MoAs2 (space group C2/m), silicon incorporated on the molybdenum sublattice, substitution level 1/12; DFT-r2SCAN; substitutional energy 2.94 eV
ScRh3Si7 (space group R-3c), germanium incorporated on the silicon sublattice (8-fold site), substitution level 1/28; DFT-r2SCAN; a 7.535 Å; cell length c 19.66 Å; doped-site bond distance d_avg, averaged over the 8 nearest neighbours 2.618 Å; ΔV/V (per-atom volumes) 0.410 %
Mn3Pt12Ga (space group P4/mmm); DFT-HSE06 (remark: doubtful); total spin moment m_s of the cell 15.56 Bohr magnetons
Bi2CuO4 (100) (space group I4/mmm), t_film = 3.9 Å; DFT (LDA); calculated E_gap 0.00 eV; vs expt.: bulk Bi2CuO4 (phase not stated): band gap 1.5 eV (photocathode material)
Sr2GeAsSb (010) (space group P-1), t_film = 14.0 Å; rVV10; vacuum work function 3.42 eV
Ir2Ni (100) (space group Immm), t_film = 12.1 Å; DFT-PBEsol; calculated E_gap 0.00 eV
SnPt2STe3Se2 (space group Cm); r²SCAN+SOC; electronic DOS in a window of about ±0.4 eV centered on the Fermi energy 0.211 states/eV per atom
Ag4CuAl3 (110) (space group P2/m), t_film = 12.3 Å; DFT (LDA) (remark: doubtful: it includes the strain energy of another functional's geometry); surface energy 1.19 J/m2
Sr2YSbO6 (010) (space group P2_1/c), t_film = 8.8 Å; DFT-PBEsol; conduction band minimum below the vacuum level 3.50 eV
Sr2HgO2Br2 (space group C2/m), indium incorporated on the mercury sublattice, substitution level 1/4; DFT-PBEsol; calculated widest gap in the density of states around E_F 2.306 eV; calculated energy gap between occupied and unoccupied states 0.000 eV
La2AuSb4 (space group P-4m2), neutral antisite antimony on the gold sublattice, calculated in a cell of 28 atoms; rSCAN; electronic DOS in a window of about ±0.4 eV centered on the Fermi energy 0.375 states/eV per atom
SnZn2HgS4 (space group P-42m); PET-OMat-S (machine-learned potential); ΔH_f -0.42 eV atom⁻¹